DFT results

1. loss of one H atom from adsorbed COOH to the Mo(110) surface, leaving CO2* and H*: rev-vdW-DF2 (remark: this method missed its lab check) activation barrier from the adsorbed reactant 0.70 eV
2. elementary step RuO(acac)* → RuO* + acac* over the Ru(10-11) slab, acac: acetylacetonate: rev-vdW-DF2 (remark: this method missed its lab check; DFT didn't follow the whole path) activation barrier from the adsorbed reactant 1.09 eV